Simulation summary

We ran PBE0-D3(BJ) on gaseous GaH2I and found that its Ga-H distance (centre to ligand) is 1.543 Å, its Ga-I distance (centre to ligand) is 2.487 Å, its intrinsic atomic orbital charge on the central Ga is 0.45 e and its Bader charge on the central Ga is 1.16 e.
We ran r2SCAN+rVV10 on Hf0.5Zr0.5O2:Gd (6.25 cat%) in the monoclinic P21/c phase with compensating V_O on 1.56% of sites (Hf15Zr15Gd2O63 SQS supercell, one configuration, matched to the polar phase's (001) plane at +1% biaxial strain, own lowest-energy orientation) and found that its volume per cation site is 35.33 Å³ and its mean in-plane stress (positive if tensile) is 2.8 GPa.